DFT results

r2SCAN predicts that a (110)-oriented film of AgW₆ (about 8 Å thick ({521} on the underlying cubic axes), with Ta for the outermost W) has a theoretical band gap of 0.0 eV.
TASK gives Ru₃WTi₄ (P4/mmm, tetragonal) a theoretical band gap of 0.0 eV.
HSE06 gives Zr₆ON₃ (R3, rhombohedral) a theoretical band gap of 0.0 eV.
HSE06 gives PtLaSi₂ (Cmcm, orthorhombic) a theoretical band gap of 0.0 eV.
LDA gives a free-standing 2D crystal of VTeI (P2₁/m, monoclinic) (2 layers) a theoretical band gap of 0.3 eV.
HSE12s predicts that Pt₃RhCoLa (Imma, orthorhombic) (remark: not the ground state) has a theoretical band gap of 0.0 eV.
optPBE-vdW gives MgPd₂Y₃ (P4/mmm, tetragonal) a theoretical band gap of 0.0 eV.
HSE06 gives a (010)-oriented film of Pt₂W (about 8 Å thick) a theoretical band gap of 0.0 eV.
rVV10 gives a free-standing 2D crystal of GaIn₃Se₃S (Pm, monoclinic) (1 layer) a theoretical band gap of 1.3 eV.
HSE06+D3 predicts that a free-standing 2D crystal of Ga₃InTe₂Se₂ (Cm, monoclinic) (1 layer) has a theoretical band gap of 1.6 eV.
r²SCAN+SOC predicts that the (10-10) surface of Sc3Pt3CuGe2 (P-62m) (22.7 Å film) has a theoretical band gap of 0.0 eV.
PBEsol predicts that a (110) film of TiV2Mo (about 9 Å thick, with Ta for the outermost Ti) has a theoretical band gap of 0.0 eV.